DFT results

With LAK, we obtain for zirconium(IV) nitride in #166 (remark: doubtful: it includes the strain energy of another functional's geometry) a formation energy from the elements of -1.72 eV per atom.

With r2SCAN, we obtain for chalcopyrite silver aluminium selenide in #122 (external pressure of 1 GPa) a ΔV/V of -1.617 %.

With AM05, we obtain for Al2In2NSb3 in #25 a density of states N(E) averaged over approximately E_F ± 0.4 eV of 0.185 states/eV per atom.

With PBEsol, we obtain for Ir6WNb in #187 an electrical resistivity at 300 K of 13.3 μΩ·cm.